Simulation summary

With harmonic transition-state theory on RPBE//rev-vdW-DF2, we obtain for the reaction SiI2N(CH3)2* → N(CH3)2* + SiI2* on Si-terminated hexagonal MoSi2(10-11) (remark: the surface itself rearranges; the barrier may be too low, as DFT didn't follow the whole path) a log10 of the backward rate constant in s⁻¹ (300 °C, per site at unit coverages) of 5.3.

Calculations on a Ga atom (neighbours O at 1.79, 1.83, 1.89 and 1.89 Å; nearest metal Ga at 3.00 Å; 4.53 Å from the defect) at an O vacancy holding one H (charge 0; as H on metal; the missing O was bonded to 2 Ga and 1 Zn; nearest metals Ga at 1.8 Å, Ga at 2.0 Å, Zn at 2.4 Å, Ga at 3.1 Å and Ga at 3.1 Å) in a-GaZnO (Ga:Zn = 5:1) with r²SCAN (remark: not checked against measurements; a learned potential made the glass; this method's Ga and In couplings were 30 to 70% too small in two measured radicals; the isotropic part lacks core polarization; this form is never the stable one in HSE06) yield an isotropic ⁶⁹Ga hyperfine coupling of 57.8 MHz, a principal ⁶⁹Ga hyperfine value (smallest in size) of 54.0 MHz, a principal ⁶⁹Ga hyperfine value (middle in size) of 54.8 MHz and a principal ⁶⁹Ga hyperfine value (largest in size) of 64.7 MHz.

With PBE0-D3(BJ) on a saddle from the learned potential OrbMol-v2, we obtain for the oxidative addition reaction Ni(CO)3 + H2O → NiH(OH)(CO)3 in the gas phase (remark: not checked against measurements; DFT didn't confirm this saddle) a transition-state electronic energy relative to the separated reactants (singlet path) of 191.5 kJ/mol.

With r²SCAN, we obtain for an In atom (bonded to 6 O; 3.81 Å from the defect) at an O vacancy (charge 0; the missing O was bonded to 2 In, 1 Ga and 1 Zn; nearest metals Ga at 1.3 Å, In at 2.0 Å, In at 2.4 Å, Zn at 2.5 Å and In at 3.5 Å) in amorphous In-Ga-Zn oxide (In:Ga:Zn = 4:1:1) (remark: not checked against measurements; a learned potential made the glass; with the core hole its sign may differ) an initial-state In 1s binding-energy shift (relative to its element's mean in the defect-free film) of -0.27 eV and an initial-state In 1s binding-energy shift (relative to the same atom without the defect) of -0.05 eV.

With r2SCAN+rVV10, we obtain for a freestanding (110)-oriented rutile TiO2 (P42/mnm) film 4 cation layers thick (under -2% biaxial strain, clean surfaces) (remark: the same calculation in HSE06 missed its lab check; the k-mesh can miss a band edge) an ionisation energy (from the bulk band edge, mean of both faces) of 7.65 eV.

With r²SCAN, we obtain for the hcp Re(0001) / bcc W(110) junction (listed from the bottom up, matched at 15:14 surface cells, strained by up to 0.7%, each crystal's close-packed rows turned from the last one's by 11°) (remark: this method missed its lab check; an idealized interface) a work of adhesion (between the lower Re and the upper W) of 5.28 J/m².

Calculations on O adatom overlayer on Co/Si-terminated CoSi2(110) (slab area 1.21 × 10⁻¹⁴ cm² per cell) with RPBE//rev-vdW-DF2 (remark: not checked against measurements) yield a mean formation energy per adsorbate (0.8 per nm², against O2(g)) of -3.33 eV, a mean formation energy per adsorbate (2.5 per nm², against O2(g)) of -3.31 eV and a mean formation energy per adsorbate (4.9 per nm², against O2(g)) of -3.29 eV.

With r²SCAN, we obtain for a Zn atom (bonded to 4 O; 3.50 Å from the defect) at an O vacancy holding one H (charge -1; as H on metal; the missing O was bonded to 1 In and 3 Zn; nearest metals Zn at 1.5 Å, Zn at 2.0 Å, Zn at 2.1 Å, In at 2.1 Å and In at 3.5 Å) in amorphous In-Zn oxide (In:Zn = 1:3) (remark: not checked against measurements; a learned potential made the glass; it may ionize in a larger cell; metals trap two of the electrons, and in HSE06 such forms are almost never as stable as charge +1; without the cell's charged background, about 0.2 eV higher per unit of positive charge; with the core hole its sign may differ) an initial-state Zn 1s binding-energy shift (relative to its element's mean in the defect-free film) of 0.10 eV and an initial-state Zn 1s binding-energy shift (relative to the same atom without the defect) of -0.05 eV.

With RPBE//rev-vdW-DF2, we obtain for the elementary step CH3C(N)NCHO* + * → CH3C(N)NCO* + H* on Cu(111) (remark: not checked against measurements) a reaction energy (each species adsorbed separately) of 0.18 eV.

With HSE06, we obtain for the oxygen monovacancy in the near-interface region of nitrogen-incorporated SiO2 on the 4H-SiC polar faces (1.5 Å inside amorphous SiO2 from interface 2 between nitrided SiO2 and the (000-1) C face of 4H-SiC, 2-fold Si-coordinated site) (remark: one site in one model; a metastable level; this method missed its lab check; includes rebonding) a vertical level above valence band of 4H-SiC (charge +2 to +1) of 2.65 eV, a relaxation energy after the vertical transition (charge +2 to +1) of 1.88 eV and a mass-weighted displacement ΔQ between the charge states (+2/+1) of 8.3 amu^½ Å.

Calculations on the reaction O-H* + Hf(MeCp)2Me(OMe) → O-Hf(MeCp)2Me* + MeOH (Hf(MeCp)2Me(OMe) = methoxo(methyl)bis(methylcyclopentadienyl)hafnium) at a full inhibitor layer of trimethoxy(propyl)silane (bound by Si(nPr)(OMe)3 + H* → SiC5H13O2* + CH4O; 2.8 per nm²) on OH-terminated amorphous SiO2 (4.1 OH nm⁻²) (cell footprint 1.45 nm², gas pressure set to 10 Pa) with transition-state theory on r2SCAN+rVV10 (remark: not checked against measurements; from a constrained structure, not a true saddle; one patch of a glass that a learned potential made; the slab has a lower form; with estimated vibrations) yield a log10 of the prefactor of the reaction from the adsorbed state in s⁻¹ (250 °C) of 10.1 and a log10 of the rate constant of the reaction from the adsorbed state in s⁻¹ (250 °C) of -30.0.

Calculations on a free-standing (-111) film of 6 cation layers cut from monoclinic (P21/c) HfO2 (bare, doped with 1 Ba for Hf and 1 O vacancy per 44 Å² cell, dopants in the outermost cation layer) with LDA on r2SCAN+rVV10 geometries (remark: the same calculation in r2SCAN+rVV10 missed its lab check) yield a segregation energy from the film's middle (negative if favorable) of -3.135 eV per Ba.

Calculations on the initial uptake of HfCl4 after the inhibitor isopropanol (100 Pa; a layer with a one-molecule gap in each cell wherever it stays) on bare W(110) versus amorphous SiO2 with 4.1 OH per nm² (precursor at 10 Pa) with transition-state theory on optB88-vdW//r2SCAN+rVV10 (no better than guessing on published processes) (remark: r2SCAN+rVV10 missed its lab check on sticking probabilities; first steps on ideal surfaces, not a film's selectivity; one patch of a glass that a learned potential made; the slab has a lower form; this approach missed its lab check on selectivity; uptake on SiO2 is rough; uptake on W(110) is rough) yield a log10 of the uptake rate on W(110) over that on SiO2 (150 °C) of 0.0, a log10 of the uptake rate on W(110) over that on SiO2 (250 °C) of 0.0 and a log10 of the uptake rate on W(110) over that on SiO2 (350 °C) of -0.3.

With LC-ωPBE-D3(BJ)/SMD//B3LYP-D4, we obtain for aqueous-phase scission of the gallium–antimony bond in Ga(OH)2(H2O)-SbH2 (a molecular model for GaSb) by HF (3 further explicit waters, etchant at 1 mol/L, a second alternative to the lowest path found, a path on which the metal first binds the new group) (remark: this method missed its lab check; the metal has fewer neighbors than in many solids, so may react far more easily than its film; the metal may hold too few waters; ωB97M-V's barriers on metals are below measured ones) a Gibbs energy barrier at 25 °C (largest rise from the reactants or any minimum reached first) of 109.8 kJ/mol.

Calculations on a neutral C atom on Ge's site in chlorine-terminated Ge(001)-2×1 surface (slab model with a 1.28 nm² lateral cell) with r2SCAN+rVV10 (remark: this method missed its lab check) yield a segregation energy from the ninth atomic layer to the top atomic layer (negative if favourable) of 0.16 eV, a segregation energy from the ninth atomic layer to the second atomic layer (negative if favourable) of -0.45 eV, a segregation energy from the ninth atomic layer to the third atomic layer (between the dimer rows) (negative if favourable) of 0.38 eV, a segregation energy from the ninth atomic layer to the third atomic layer (under a dimer row) (negative if favourable) of -0.42 eV, a segregation energy from the ninth atomic layer to the fourth atomic layer (between the dimer rows) (negative if favourable) of 0.27 eV and a segregation energy from the ninth atomic layer to the fourth atomic layer (under a dimer row) (negative if favourable) of -0.35 eV.

Calculations on Ir3Li (Imm2, no. 44) (after r2SCAN structural relaxation, unit cell with a < c < b) with r2SCAN with spin–orbit coupling yield a ballistic conductance per area (across the (001) plane) of 0.738 ×10¹⁵ S/m², a ballistic conductance per area (across the (100) plane) of 1.10 ×10¹⁵ S/m², a ballistic conductance per area (across the (010) plane) of 0.633 ×10¹⁵ S/m², a ballistic conductance per area (across the (110) plane) of 1.08 ×10¹⁵ S/m², a ballistic conductance per area (across the (101) plane) of 1.02 ×10¹⁵ S/m² and a ballistic conductance per area (across the (011) plane) of 0.744 ×10¹⁵ S/m².